Formula & Symmetry & Theory & N(E) within ~0.4 eV of E$_F$ [states/eV per atom] \\
\hline
Sn3Pb3C4Ge2 & Pmm2 & optPBE-vdW & 0.173 \\